First-principles data

compound  space group  case  method  remark  result
Ba-substituted polar orthorhombic ZrO2 with Ba on 6.25% of cation sites and 3.12% of the O sites vacant to compensate it  -  (001) film, 0% biaxial strain, one Zr30Ba2O62 SQS, lowest-barrier unconstrained switching path found, 32 f.u.  HSE06 on r2SCAN+rVV10 geometries  not checked against measurements  ferroelectric switching barrier 33.5 meV per formula unit
the aqueous cleavage of the Si-Si bond of SiH(OH)2-SiH3 (a cluster model of silicon) by HF with H3O⁺  -  3 further explicit waters, etchant at 1 mol/L, its parts already together, associative path  ωB97M-V/SMD//B3LYP-D4  this method missed its lab check  Gibbs free energy of the reactant complex relative to the separated reactants at 25 °C 16.9 kJ mol⁻¹; Gibbs activation energy ΔG‡ of TS1 measured from the separate reactants (2 H transfers with formation of the Si-F bond, 25 °C) 65.6 kJ mol⁻¹; Gibbs free energy of the first intermediate (adduct) relative to the separated reactants at 25 °C 51.8 kJ mol⁻¹; Gibbs free energy of TS2 (Si–Si bond cleavage) relative to the separated reactants at 25 °C 97.4 kJ mol⁻¹; ΔG(IM2) relative to isolated reactants (bond cleaved, new group on central atom, T = 25 °C) 76.7 kJ mol⁻¹; G(product complex) − G(separated reactants) at 25 °C -116.8 kJ mol⁻¹
pristine (-111) facet of m-HfO2  -  C atom (in C6H18N3Zr; bonded to 3 H and N; one of 6 alike) of the adsorbed product of the step Zr(NMe2)4 → Zr(NMe2)3* + NMe2*, adsorbate coverage of 0.76 per nm²  r2SCAN on r2SCAN+rVV10 geometries  the product may have lower forms  ground-state Bader charge of C 0.29 e; Bader atomic charge q(C) in the core-hole final state, hole charge counted -0.80 e; change in adsorbate Bader electron population from the ground state to the core-hole state (overestimates electron transfer) 0.17; spread of initial-state C 1s binding-energy shifts over like sites (maximum minus minimum) 0.40 eV
polar orthorhombic (Pca21) Hf0.5Zr0.5O2 with Sr on 6.25% of the cation sites and Ta on 12.5% of the cation sites  -  stress-free, one quasi-random Hf13Zr13Ta4Sr2O64 cell, single domain, axis 1 the long one and 3 along the polarization as counted from fluorite  HSE06 hybrid DFT  not checked against measurements  elastic stiffness C11 273 GPa; elastic stiffness C22 377 GPa; elastic stiffness C33 383 GPa; elastic stiffness C23 126 GPa; elastic stiffness C13 79 GPa; elastic stiffness C12 107 GPa
amorphous Ga-Zn-O with Ga:Zn = 2:1  -  O atom (bonded to 1 Ga and 2 Zn; 2.73 Å from the defect) at an O vacancy with two H 3.4 and 5.8 Å away (charge +2; as one H on metal and a hydroxyl; the missing O was bonded to 2 Ga and 1 Zn; the metals nearest to the vacant site are Ga at 1.7 Å, Ga at 2.0 Å, Zn at 2.2 Å, Ga at 3.3 Å and Zn at 3.4 Å)  r2SCAN meta-GGA  not checked against measurements; a learned potential made the glass; includes a lasting rearrangement of the glass; without the cell's charged background, about 0.2 eV higher per unit of positive charge; with the core hole its sign may differ  O 1s binding energy shift without final-state effects, relative to the O average in the defect-free film -0.25 eV; initial-state ΔBE(O 1s) vs. the same atom without the defect 0.18 eV
A-type lanthana  -  C(O), total magnetic moment 1 μB for q = +3 and 2 μB for q = +2, metastable configuration at q = +3  HISS  one charge is never the lowest (negative U); the host also self-traps holes; such values missed their lab check  FWHM at 0 K of the luminescence from hole capture by a centre of charge +2 0.51 eV
sandwich of non-crystalline Al2O3 between molybdenum (110) slabs enriched in oxygen by 6.2 atoms per nm²  -  O atom (bonded to 1 Al at 1.77 Å and 3 Mo at 2.08 to 2.22 Å; 3.2 Å from the defect's centre; 1.3 Å outside the electrode's outer plane) at C on O's site (0.9 Å outside the electrode's outer plane) in a stack  LAK ΔSCF on r2SCAN geometries  atoms' shifts narrowly missed their lab check; one small model of the interface; the stack has a lower, rebuilt form; includes a wider rearrangement of the stack; atoms move off their sites; the shift's zero is unsure by a few tenths of an eV  ΔBE(O 1s) vs. the defect-free a-Al2O3 average at 3–5.5 Å from the metal -0.95 eV
aqueous cleavage of the Si-Si bond of SiF-Si at a corner of a ten-atom cage cut from silicon and capped with H, as on a (111) face (a cluster model of silicon) by acid hydrolysis with H3O⁺  -  3 extra explicit H2O, [etchant] = 1 M, associative pathway  ωB97M-V/C-PCM//B3LYP-D4  this method missed its lab check; no saddle was found, so a constrained structure stands in for it; probably too high, as the hydronium must stay beside the bond  ΔG‡ measured from the separated reactants at 25 °C (TS2: Si–Si scission and H transfer) 192.0 kJ mol⁻¹
cubic yttria  Ia-3, #206  Ni(Y), charge -1, spin 1, on the Y site with 6 O at a mean 2.28 Å, about S6 symmetry, nucleus: Y with 6 O at 2.22 to 2.36 Å, 3.97 Å from the atom with the most spin, mean of 6 alike  HSE06 hybrid DFT  hardly checked against measurements for such a metal; the isotropic part lacks core polarization  smallest-magnitude principal value of the ⁸⁹Y hyperfine tensor -0.25 MHz; intermediate-magnitude principal value of the ⁸⁹Y hyperfine tensor -0.36 MHz; largest-magnitude principal component of A(⁸⁹Y) -0.55 MHz
O vacancy near the interface between amorphous Al2O3 and monolayer WSe2, Al2O3 on top  -  Al2O3 (amorphous), 4.1 Å in from interface 1, site with aluminum coordination 4, μ_e at the valence band top of WSe2 (monolayer), energy referred to O2 molecules  HSE06+D3(BJ)  one site in one model; not checked against measurements  defect formation energy in charge state +1 5.14 eV; defect formation energy in charge state 0 6.78 eV
Al at the [1-10] Σ19 (331) symmetric tilt GB in fcc Cu  -  0.9 at/nm² of solute  RPBE  the same calculation in r2SCAN missed its lab check  most negative segregation energy among the sites, from the most stable site in bulk Cu (negative = attractive) -0.06 eV
beta-Si3N4  P63/m  Ag on Si's site, charge +1, spin 2, about Cs symmetry, nucleus: N with 2 Si at 1.76 Å and 1 Ag at 2.03 Å, with the most spin  HSE06 hybrid DFT  the ground state is unsure  integrated p spin density inside the atomic PAW sphere 0.641 electrons
elementary step NH3* + F* → NH2* + HF* on Al/Ru-terminated RuAl(110)  -  -  rev-vdW-DF2  not checked against measurements  reaction energy for separately adsorbed reactants and products 1.04 eV
sixfold-coordinated site on ScF3(100)  -  ligand transfer F* + TiCl4 → Cl* + TiFCl3, which hands Cl to a top Sc atom (originally bonded to 6 F), 1.62 nm² supercell  transition-state theory on HSE06-D3(BJ)//r2SCAN+rVV10  r2SCAN+rVV10 missed its lab check on barriers; a higher saddle may lie on the way; a lower path may exist; the products lie above the transition state  lg(k/s⁻¹) at 150 °C, reactant already adsorbed 4.5; lg(k/s⁻¹) at 250 °C, reactant already adsorbed 6.2; lg(k/s⁻¹) at 350 °C, reactant already adsorbed 7.4
a-InGaZnO (In:Ga:Zn = 2:1:1)  -  O atom (bonded to 1 In, 1 Ga and 2 Zn; 2.40 Å from the defect) at an O vacancy holding one H (charge -1; as H on metal; the missing O was bonded to 1 Ga and 2 Zn; nearest metals Zn at 1.6 Å, Ga at 1.6 Å, Zn at 2.6 Å, Zn at 2.7 Å and Zn at 3.4 Å)  r2SCAN meta-GGA  not checked against measurements; a learned potential made the glass; it may ionize in a larger cell; metals trap two of the electrons, and in HSE06 such forms are almost never as stable as charge +1; without the cell's charged background, about 0.2 eV higher per unit of positive charge; with the core hole its sign may differ  O 1s binding energy shift without final-state effects, relative to the O average in the defect-free film 0.21 eV; initial-state ΔBE(O 1s) vs. the same atom without the defect -0.23 eV
bond-breaking step RuF5* → RuF4* + F* on silicon-precovered ruthenium (0001), 11.8 Si nm⁻²  -  supercell area of 1.02 nm²  rev-vdW-DF2  the layer has a lower arrangement that the search missed; an earlier saddle may be higher; a reactant or product has no intact minimum; further bonds break past the saddle  d(Ru–F) at the transition state for the bond being cleaved 2.61 angstrom; magnitude of the imaginary vibrational wavenumber at the saddle point, slab kept rigid 35 cm-1; Bader charge on the adsorbate in the transition state (net) -2.31 e
alpha-aluminum oxide  -  C(Al)-v(Al), charge +3, spin 5/2, about C1 symmetry, nucleus: O with 4 Al at 1.87 to 1.98 Å, 9.23 Å from the atom with the most spin  HSE06 hybrid DFT  -  isotropic ¹⁷O HFCC -5.62 MHz; ¹⁷O anisotropic hfi parameter (A∥ − a)/2 -4.98 MHz; ¹⁷O quadrupolar coupling constant C_Q 3.24 MHz; asymmetry parameter of the electric-field-gradient (EFG) tensor 0.67; spin density integrated over the atom's Voronoi cell 0.144 electrons; N_s↑ − N_s↓ in the atom's PAW sphere 0.005 electrons
vapor-phase conversion of BH(CH3)2 and SiH4 into BH2CH3 and SiH3CH3 by exchange of ligands  -  -  transition-state theory with Eckart tunneling on CCSD(T)//ωB97X-D3(BJ)  not checked against measurements  decadic logarithm of the reaction rate constant in cm³ per molecule per second at 100 °C in the high-pressure limit -28.4; decadic logarithm of the reaction rate constant in cm³ per molecule per second at 200 °C in the high-pressure limit -25.4; decadic logarithm of the reaction rate constant in cm³ per molecule per second at 300 °C in the high-pressure limit -23.3; decadic logarithm of the reaction rate constant in cm³ per molecule per second at 400 °C in the high-pressure limit -21.9
free-standing (011) slab of polar orthorhombic (Pca21) Hf0.5Zr0.5O2 with 8 cation layers  -  alternating hafnium and zirconium planes, polar along c, strained -3% in both in-plane directions, both faces bare  r2SCAN on r2SCAN+rVV10 geometries  not checked against measurements; it may have no barrier to the lower form; only metastable  vacuum level on the side the polarization points toward minus that on the opposite side -1.43 eV
Ta(NtBu)(NEt2)3 adsorbed on Si(111), with one Cl on each top Si atom  -  undissociated, 0.65 molecules/nm²  r2SCAN+rVV10  not checked against measurements; the gap nearly closes, so it's sensitive to the cell and method  adsorbate binding energy E_b (more negative = stronger binding) -0.79 eV
Ta5N6  P63/mcm  Bi on N's site  RPBE on r2SCAN geometries  not checked against measurements  heat of solution of bismuth (references: bulk Bi, N2) 7.76 eV
vapor-phase conversion of SiF4 and BCl3 into SiClF3 and BCl2F by exchange of ligands  -  -  PW6B95-D3(BJ)//ωB97X-D3(BJ)  not checked against measurements  H(TS) − H(separated reactants) at 298 K on the singlet (S = 0) surface 108.7 kJ mol⁻¹
vanadium aluminum carbide  P6_3/mmc, #194  vacancy-assisted Ca migration, replacing aluminum, with an aluminum-site vacancy as its partner  PBEsol on r2SCAN geometries  the same calculation in r2SCAN missed its lab check; an upper bound; diffusion in real samples may be far faster  Q with thermal equilibrium vacancies (relative to bulk Al) 3.53 eV
Mo vacancy (V_Mo) close to the interface between amorphous HfO2 and the underlying monolayer MoS2  -  3.1 Å into the 2D MoS2 monolayer from interface 2, 6 S nearest neighbours  HSE06+D3(BJ)  one site in one model; not converged with the cell's size; a broken-symmetry spin state; this method missed its lab check  (+3/+2) charge transition level above the a-HfO2 VBM 1.54 eV; depth of the (+3/+2) defect level below the conduction band edge of amorphous HfO2 4.01 eV